β1-trinickel silicide
functional: r2SCAN meta-GGA
mean linear CTE at 300 K: 11.1 ×10⁻⁶ K⁻¹
average linear CTE (300–1000 K): 12.1 ×10⁻⁶ K⁻¹
full-QHA average linear expansion coefficient α at 300 K: 11.8 ×10⁻⁶ K⁻¹
electronic contribution to the thermal expansion coefficient: 0.1 ×10⁻⁶ K⁻¹
thermodynamic Gruneisen parameter (300 K): 2.17
(∂P/∂T)_V at 300 K: 7.8 MPa/K
experiment: linear thermal expansion coefficient 9 10⁻⁶/K (293 to 643 K)

Cl9Cs3Lu2 in #167
functional: r2SCAN+rVV10
pressure coefficient dω/dp of the highest optical phonon: 8.8 cm-1/GPa
Grüneisen parameter of the highest-frequency mode: 0.54
minimum of −∂ln ω_i/∂ln V over modes with ω_i ≥ 50 cm-1: 0.3
K_0: 18 GPa

potassium tetrafluoroaurate in #140
functional: r2SCAN meta-GGA
vibrational free energy at 50 K: 45 meV/atom
vibrational free energy at 100 K: 40 meV/atom
vibrational free energy at 200 K: 22 meV/atom
vibrational free energy at 298 K: -6 meV/atom
vibrational free energy at 600 K: -131 meV/atom
vibrational free energy at 1000 K: -355 meV/atom

BaNi2O7Sn2 in #139, absolute temperature 300 K
functional: r2SCAN+U
lattice thermal conductivity κ_L: 6.1 W m-1 K-1
isotopically pure κ_ph: 6.2 W m-1 K-1
lattice thermal conductivity κ_L for 100 nm grains: 4.6 W m-1 K-1
lattice thermal diffusivity: 2.2 mm²/s
constant-volume volumetric heat capacity ρc_v: 2.73 MJ/(m³ K)
anharmonic phonon line width in % of frequency (heat-capacity-weighted average): 2.0

AgAlO4Si in #82, conduction electrons
functional: HSE06 + SOC
S (900 K, doping 1e+18 cm⁻³): -539 uV/K
S (900 K, doping 1e+19 cm⁻³): -342 uV/K
S (900 K, doping 1e+20 cm⁻³): -159 uV/K

Ba3O13V4 in #15, p-type conduction
functional: HSE06 + SOC
remark: The holes are so heavy that they may hop rather than move in bands, which the calculation assumes
S (300 K, doping 1e+18 cm⁻³): 755 uV/K
S (300 K, doping 1e+19 cm⁻³): 556 uV/K
S (300 K, doping 1e+20 cm⁻³): 357 uV/K
S (300 K, doping 1e+21 cm⁻³): 151 uV/K

Al2Ba3S6 in #15
functional: r2SCAN and r2SCAN+rVV10
maximum polar LO phonon wavenumber: 521 cm^-1

LiNbO6Sr3 in #167
functional: r2SCAN meta-GGA
rms displacement of Nb along one axis at 0 K: 3.4 pm
rms displacement of Nb along one axis at 300 K: 6.8 pm